Calculated properties

formula; symmetry; method; remark; magnetic moment [μ_B/atom]
MoGeSi; I4/mmm, tetragonal; r²SCAN; -; 0.0
BiCdO2I; P21/m; HSE06; -; 0.0
YNbGeH; I4/mmm; GGA-PBEsol; -; 0.0
AlO(OH); R3m, rhombohedral; r²SCAN+rVV10; -; 0.0
KClF2; P4/mmm, tetragonal; HSE06; -; 0.0
KPS2; Pnma, orthorhombic; HSE06+D3; -; 0.0
HgAs2; I4122, tetragonal; r²SCAN; -; 0.0
Li2ThP2; P-3m1, trigonal; r²SCAN+rVV10; -; 0.0
Cs2SbO2(AsO4); P21/m, monoclinic; r²SCAN; -; 0.0
SnPoF6; Fm-3m, cubic; r²SCAN; -; 0.0
ReO3-type UO3; -; r²SCAN+D4; -; 0.0
Ca3Au3BiAs2; P-62m, hexagonal; r²SCAN; -; 0.0
CuZn2AlS4; I-42m, tetragonal; HSE06; -; 0.0
CaYPd2; Fm-3m, cubic; r²SCAN; -; 0.0
YbY2Th2; R-3m, rhombohedral; r²SCAN; -; 0.1
CaPtSi; Pnma, orthorhombic; r²SCAN+rVV10; -; 0.0
Au2GaAl3; Pn-3m, cubic; GGA-PBEsol; -; 0.0
AgSnSb3Te3; R3m; r²SCAN+rVV10; -; 0.0
SiSe2; R3, rhombohedral; r²SCAN; -; 0.0
YNiPO; P4/nmm, tetragonal; r²SCAN; -; 0.0
LiIr(SO4)2; C2/m, monoclinic; GGA-PBEsol; -; 0.0
Li8PbO6; R-3, rhombohedral; HSE06; -; 0.0
Li3Ir2; R-3m, rhombohedral; GGA-PBEsol; the magnetic order is undecided; 0.0
In2Se3; C2, monoclinic; HSE06+D3; -; 0.0